Calculated properties

Q: What does r²SCAN+rVV10 shifted to the HSE06 gap give for CuHgSCl in Pbam?
A: The long-wavelength limit of the optical refractive index n∞ is 2.42, the high-frequency dielectric constant ε∞ is 5.88, the n at 589 nm is 2.69, the long-wavelength Δn is 0.271, the birefringence Δn at 589 nm is 0.539 and the photon energy hν at the 1 per micron onset of direct absorption is 2.14 eV.

Task: estimate the r²SCAN+rVV10 shifted to the HSE06 gap result for PtGa₂Br₈ (platinum gallium bromide) in C2/m.
Answer: long-wavelength limit of the optical refractive index n∞ 1.96, high-frequency dielectric constant ε∞ 3.85, n at 589 nm 2.02, long-wavelength Δn 0.167, birefringence Δn at 589 nm 0.193 and Abbe number 20

Q: What does r²SCAN shifted to the HSE06 gap give for Na₂ScInO₄ (sodium scandium indium oxide) in P2/m?
A: The long-wavelength limit of the optical refractive index n∞ is 1.85, the high-frequency dielectric constant ε∞ is 3.44, the n at 589 nm is 1.89, the long-wavelength Δn is 0.096, the birefringence Δn at 589 nm is 0.104 and the Abbe number is 35.

Task: estimate the r²SCAN shifted to the HSE06 gap result for O10 Te2 W1 Y2 in C2/c.
Answer: long-wavelength limit of the optical refractive index n∞ 2.12, high-frequency dielectric constant ε∞ 4.48, n at 589 nm 2.17, long-wavelength Δn 0.072, birefringence Δn at 589 nm 0.078 and Abbe number 28